At the r2SCAN+rVV10//rev-vdW-DF2 level, the Ir(111) surface step (CH3)2NNH2(a) → CH3N(CH2)NH2(a) + H(a) (1.9 MeCp/nm² preadsorbed) (1.61 nm² cell) (remark: the same calculation in rev-vdW-DF2 missed its lab check on clean surfaces' barriers) shows a forward activation barrier from the adsorbed reactant of 0.75 eV.
At the rev-vdW-DF2 level, the reaction SiHCl$_3$* → SiCl$_3$* + H* on Si-terminated tetragonal MoSi$_2$(112) precovered with 2.4 (CH$_3$)$_3$CN per nm² (surface cell area 1.65 nm²) (remark: this method missed its lab check on clean surfaces' barriers; the barrier may be too low, as DFT didn't follow the whole path) shows a forward activation barrier from the adsorbed reactant of 0.61 eV and a transition-state energy referenced to the vapour-phase reactant of 0.24 eV.
At the optB88-vdW//rev-vdW-DF2 level, the reaction MoO2(acac)2* → MoO2(acac)* + acac* on Mo(321) precovered with 1.2 acac per nm² (1.67 nm² cell, acac: acetylacetonate) (remark: the same calculation in rev-vdW-DF2 missed its lab check on clean surfaces' barriers; the barrier may be far too high, as the path may not begin at the reactant's lowest pose; DFT didn't follow the whole path) shows a forward activation barrier from the adsorbed reactant of 0.36 eV and a transition-state energy referenced to the vapour-phase reactant of -5.75 eV.
According to RPBE//rev-vdW-DF2, the reaction Ru(C6H6)(chd)* → Ru(chd)* + C6H6* on Al-terminated RuAl(100) precovered with 6.2 CH3 per nm² (1.61 nm² cell, chd: 1,3-cyclohexadiene) (remark: the reactant is unbound in this method, so this means little) has a forward activation barrier from the adsorbed reactant of 2.80 eV.
According to r2SCAN+rVV10//rev-vdW-DF2, N$_2$H$_4$* → 2 NH$_2$* on CH$_3$-precovered Ru(0001) (5.9 CH$_3$/nm²) (surface cell area 1.02 nm²) (remark: the same calculation in rev-vdW-DF2 missed its lab check on clean surfaces' barriers) has a forward activation barrier from the adsorbed reactant of 0.36 eV, a reverse E$_a$ relative to isolated adsorbed products of 1.96 eV and a ΔΔE_TS (covered − clean, each vs. gas phase) of 0.47 eV.
According to optB88-vdW//rev-vdW-DF2, the reaction Ni(EtCp)2* → Ni(EtCp)* + (EtCp)* on Al/Ni-terminated NiAl(110) precovered with 1.8 CH3CH(CH2)CH3 per nm² (1.64 nm² cell) (remark: the same calculation in rev-vdW-DF2 missed its lab check on clean surfaces' barriers; DFT didn't follow the whole path) has a forward activation barrier from the adsorbed reactant of 0.85 eV and a transition-state energy referenced to the vapour-phase reactant of -0.61 eV.
According to optB88-vdW//rev-vdW-DF2, dissociation of adsorbed Ni(CH$_2$CHCH$_2$)$_2$ into adsorbed Ni(CH$_2$CHCH$_2$)(CH$_2$CCH$_2$) and adsorbed H on Ni-terminated δ-Ni$_2$Si(100), axes ordered b < a < c, at a CH$_3$ precoverage of 6.7 nm⁻² (surface cell area 1.05 nm²) (remark: the same calculation in rev-vdW-DF2 missed its lab check on clean surfaces' barriers; the layer rearranges into a higher form than its reference, and a lower one may exist) has a forward activation barrier from the adsorbed reactant of 1.18 eV and a transition-state energy referenced to the vapour-phase reactant of 0.52 eV.
At the optB88-vdW//rev-vdW-DF2 level, CH$_3$NCCH_ads → CH$_3$N_ads + CHC_ads on ScSi(010) (Sc/Si-term., c < a < b) (remark: the same calculation in rev-vdW-DF2 missed its lab check) shows a forward activation barrier from the adsorbed reactant of 1.34 eV.
According to RPBE//rev-vdW-DF2, the reaction Al(dmap)I* → Al(dmap)* + I* on Al/Cu-terminated θ-CuAl2(101) (dmap: 1-dimethylamino-2-propoxide) has a forward activation barrier from the adsorbed reactant of 0.34 eV.
At the r2SCAN+rVV10//rev-vdW-DF2 level, cleavage of hydrogen from surface-bound CH$_2$, with CH and H both staying adsorbed, on Ni$_2$Al$_3$(10$\bar{1}$1) terminated by aluminum (remark: the same calculation in rev-vdW-DF2 missed its lab check) shows a forward activation barrier from the adsorbed reactant of 1.17 eV.
At the rev-vdW-DF2 level, the reaction Al(dmap)(CH3)2* → Al(dmap)(CH3)* + CH3* on Al/Cu-terminated η2-CuAl(001) (axes b < c < a) (dmap: 1-dimethylamino-2-propoxide) (remark: this method missed its lab check) shows a forward activation barrier from the adsorbed reactant of 0.43 eV and a transition-state energy referenced to the vapour-phase reactant of -1.48 eV.
At the optB88-vdW//rev-vdW-DF2 level, the reaction Rh(acac)(cod)* → Rh(cyclo[CCH2CH2CHCHCH2CH2CH])(acac)* + H* on Rh(211) precovered with 4.5 Si per nm² (1.78 nm² cell, acac: acetylacetonate, cod: 1,5-cyclooctadiene) (remark: the same calculation in rev-vdW-DF2 missed its lab check on clean surfaces' barriers) shows a forward activation barrier from the adsorbed reactant of 0.70 eV and a transition-state energy referenced to the vapour-phase reactant of -2.49 eV.
According to rev-vdW-DF2, the reaction SiH$_3$CH$_3$* → CH$_3$* + SiH$_3$* on Si-terminated NbSi$_2$(10$\bar{1}$2) precovered with 7.8 CH$_3$O per nm² (surface cell area 1.53 nm²) (remark: this method missed its lab check on clean surfaces' barriers; the surface itself rearranges; an adsorbed state may be short-lived; the layer rearranges into a higher form than its reference, and a lower one may exist; only an estimate, as no saddle converged) has a forward activation barrier from the adsorbed reactant of 2.28 eV.
At the RPBE//rev-vdW-DF2 level, the reaction SiH3N(CH3)2* → N(CH3)2* + SiH3* on Si-terminated IrSi(011) (axes b < a < c) precovered with 3.8 N(CH3)2 per nm² (surface cell area 1.57 nm²) (remark: the layer rearranges into a higher form than its reference, and a lower one may exist; it may split as it lands; only an estimate, as no saddle converged; the reactant is unbound in this method, so this means little) shows a forward activation barrier from the adsorbed reactant of 0.22 eV.
According to optB88-vdW//rev-vdW-DF2, the reaction SiCl2CH3* → CH3* + SiCl2* on Si/Ti-terminated Ti5Si3(0001) (remark: the same calculation in rev-vdW-DF2 missed its lab check; the program warned about an electronic state) has a forward activation barrier from the adsorbed reactant of 1.68 eV.
At the optB88-vdW//rev-vdW-DF2 level, Si$_3$H$_8$* dissociation into SiH$_3$SiHSiH$_3$* and H* on Si-terminated Mo$_3$Si(110) with 7.4 preadsorbed Br atoms per nm² (surface cell area 1.35 nm²) (remark: the same calculation in rev-vdW-DF2 missed its lab check on clean surfaces' barriers; it may split as it lands; the saddle has no imaginary mode on a rigid slab) shows a forward activation barrier from the adsorbed reactant of 1.28 eV.